Computed values

| Formula | Space group | Theory | Longitudinal acoustic velocity (polycrystalline average) [km/s] | Shear sound speed (polycrystalline) [km/s] | Debye temperature from elastic constants [K] |
|---|---|---|---|---|---|
| Ti3InB | No. 221 | PET-MAD-S 1.6 (machine-learned potential) | 6.965 | 4.188 | 546.7 |